First-principles data

Formula; Symmetry; System; Theory; Remark; Result
TiNiAl6; C2/m; at p = 5 GPa; r2SCAN+rVV10; -; density of states within about 0.2 eV of the Fermi level 0.369 states/eV per atom
IrCu3; C2/m; -; rVV10; -; "density of states within about 0.2 eV of the Fermi level 0.684 states/eV per atom; mean Fermi velocity 3.750 10⁵ m/s"
Ni2AuTe6; P-31m; -; HSE06; -; density of states within about 0.2 eV of the Fermi level 0.450 states/eV per atom
BaLaPd2P2; P-3m1; -; SG4; -; density of states within about 0.2 eV of the Fermi level 0.260 states/eV per atom
ZrTi2Se6; C2/m; -; r2SCAN-L; -; density of states within about 0.2 eV of the Fermi level 0.148 states/eV per atom
TiReSe4; P2/m; constrained to the TiMnSe4 lattice; rev-vdW-DF2; -; density of states within about 0.2 eV of the Fermi level 0.598 states/eV per atom
CuAg5Sn2; Pm; uniaxial strain ∥ [001]: -1.5%; LDA; -; density of states within about 0.2 eV of the Fermi level 0.273 states/eV per atom
Zr3AlN; Cmcm; +3% [010] uniaxial strain, lateral dimensions fixed; r2SCAN+rVV10; -; "density of states within about 0.2 eV of the Fermi level 0.535 states/eV per atom; energy relative to the unstrained cell 10.23 meV/atom; uniaxial stress, positive in tension 6.080 GPa"
Zr4Co; Ibam; -; HLE17; -; density of states within about 0.2 eV of the Fermi level 1.424 states/eV per atom
MgPdAu6; I4/mmm; (001) biaxial strain, ε = -1.6%; PBEsol; -; "density of states within about 0.2 eV of the Fermi level 0.292 states/eV per atom; mean in-plane stress, positive in tension -2.277 GPa"
Ag7Ge; Fm-3m; (001) biaxial strain, ε = -0.5%; PBEsol; -; "density of states within about 0.2 eV of the Fermi level 0.273 states/eV per atom; energy relative to the unstrained cell 0.180 meV/atom; mean in-plane stress, positive in tension -0.396 GPa"
Mg2Sc2Pt3; R-3m; -; TPSS; -; density of states within about 0.2 eV of the Fermi level 0.542 states/eV per atom
tetragonal TiIr; -; +1.6% [110] uniaxial strain, lateral dimensions fixed; LDA; -; "density of states within about 0.2 eV of the Fermi level 1.029 states/eV per atom; mean Fermi velocity 4.103 10⁵ m/s; energy relative to the unstrained cell 4.477 meV/atom; uniaxial stress, positive in tension 5.859 GPa"
CoRu2Sb; Fm-3m; (111) biaxial strain, ε = +1%; PBEsol; -; "density of states within about 0.2 eV of the Fermi level 1.058 states/eV per atom; mean Fermi velocity 2.105 10⁵ m/s; spin polarisation near the Fermi level -41.01 %; largest spin moment on one atom 1.796 μB; magnetocrystalline anisotropy (positive for an easy axis) -0.015 meV/atom; magnetocrystalline anisotropy per volume (positive for an easy axis) -0.166 MJ/m³"
Au6In2Bi; C2/m; -; BEEF-vdW; -; density of states within about 0.2 eV of the Fermi level 0.367 states/eV per atom
NiAgGa4; P4/mmm; -; MS2; -; density of states within about 0.2 eV of the Fermi level 0.354 states/eV per atom
Pt2NiAl4; R-3m; -; LDA; -; density of states within about 0.2 eV of the Fermi level 0.397 states/eV per atom
Mo2Cr2C3; C2/m; constrained to the Ti2Cr2C3 lattice; PBEsol; -; density of states within about 0.2 eV of the Fermi level 0.655 states/eV per atom
NiAg3; P63/mmc; -; r²SCAN; -; density of states within about 0.2 eV of the Fermi level 0.473 states/eV per atom
Ni5Li2Sn; I4/mmm; -; HSE06; -; density of states within about 0.2 eV of the Fermi level 0.229 states/eV per atom
NbV2Ge; Ama2; constrained to the NbV2Si lattice; HISS+SOC; -; density of states within about 0.2 eV of the Fermi level 0.592 states/eV per atom
AgIn6Bi; P4/mmm; -; HSE06; -; density of states within about 0.2 eV of the Fermi level 0.309 states/eV per atom
Mg4Pd3Cd; R-3m; -; r²SCAN; -; "density of states within about 0.2 eV of the Fermi level 0.344 states/eV per atom; shear modulus (Hill average) 31.03 GPa; Young's modulus (Hill average) 83.26 GPa; elastic constant C11 148.9 GPa; elastic constant C12 66.51 GPa; elastic constant C13 49.49 GPa"
CoPt6In; P4/mmm; (001) biaxial strain, ε = -1%; r²SCAN; not the ground state; "density of states within about 0.2 eV of the Fermi level 0.750 states/eV per atom; spin polarisation near the Fermi level 3.25 %; largest spin moment on one atom 2.352 μB; energy relative to the unstrained cell 2.780 meV/atom; mean in-plane stress, positive in tension -2.872 GPa"